[WC] Mg2CdZnO4 (space group No. 156), (11-20)-plane biaxial strain: -2%: mean atomic volume = 12.8 Å³ per atom
[PBE] Lu2YN3 (space group No. 71): mean atomic volume = 13.9 Å³ per atom
[LDA] ordered Hf0.5Zr0.5O2 (space group No. 7), (100)-plane biaxial strain: -2%: mean atomic volume = 10.9 Å³ per atom
[PET-MAD-S 1.6 (machine-learned potential)] Ti2VCu3 (space group P3m1), at 4 GPa: mean atomic volume = 13.2 Å³ per atom